DFT results

According to r2SCAN meta-GGA, the 119Sn Mössbauer parameters of Sn5Rh6B2 (space group P-62m, hexagonal) has a mean isomer shift against CaSnO3 or SnO2 of 1.79 mm/s.